Computed values

When SrPd (Cmcm) is calculated with r²SCAN, the ρ(300 K) for 8 nm × 8 nm wire (r2SCAN, SOC-corrected where applicable) is 60.9 μΩ·cm, the Drude momentum relaxation time of electrons at 300 K in r2SCAN, with any spin-orbit coupling correction included is 48.1 fs, the r2SCAN Ziman electron-phonon resistivity at 77 K, SOC-corrected where applicable is 5.80 μΩ·cm, the bare plasma frequency from the r2SCAN functional, after any correction for spin-orbit effects is 1.94 eV, the temperature coefficient of the phonon-limited resistivity at 300 K (r2SCAN, with any spin-orbit correction) is 0.342 % per K and the maximum-to-minimum directional resistivity ratio is 1.62. When the Ag2MnGeTe4(110) surface (I-42m) is calculated with r²SCAN (remark: may be polar), the surface energy is 0.35 J m⁻². When Aurivillius-phase BaBi2Ta2O9 (I4/mmm) is calculated with r²SCAN, the optical dielectric constant calculated with r2SCAN is 5.54. We ran r²SCAN+U on NaCrO(AsO4) (C2/c) (remark: the magnetic order is undecided) and found that its net spin moment is 0.25 μB per atom. We ran HSE on AgAlTe2 (I-42d) and found that its calculated Eg^dir is 2.12 eV and its calculated band gap with SOC is 1.92 eV. In experiments on it, the band gap is 2.27 eV (chalcopyrite, 300 K) and the band gap is 2.27 eV. When K4BeAs2 (R-3m) is calculated with a thermal average over PBEsol's bands (fitted to HSE06's), the conductivity effective mass of electrons is 0.29 m_e. We ran r²SCAN+rVV10 on the InGe2Te3(105) surface (Immm) and found that its surface energy is 0.39 J m⁻². When TlTeS (P1) is calculated with HSEsol, the net spin moment is 0.00 μB per atom.